Computed values

r2SCAN+rVV10 predicts that Ba3GaSe4Cl (Pnma) has a closest Ga–Se contact distance of 2.36 Å and a closest Ba–Cl contact distance of 3.11 Å.

r2SCAN+rVV10 gives CsHBrCl (Ima2, orthorhombic) a ratio of bulk modulus to shear modulus of 2.90, a longitudinal speed of sound of 2.44 km s⁻¹, a transverse sound velocity of 1.19 km s⁻¹, an average sound speed v_avg of 1.33 km s⁻¹, a Debye temp. of 126 K and a lower limit of lattice thermal conductivity of 0.27 W/mK.

r2SCAN+U predicts that Ni2PdF6 (P42/mnm) has a bulk modulus B of 115 GPa.

r2SCAN gives Ni₂RhPt (I4/mmm, tetragonal) an absolute local spin moment on Ni including SOC of 0.96 Bohr magnetons, an absolute local spin moment on Rh including SOC of 0.85 Bohr magnetons, an absolute local spin moment on Pt including SOC of 0.40 Bohr magnetons and a total spin moment (SOC included) of 3.00 μB per formula unit.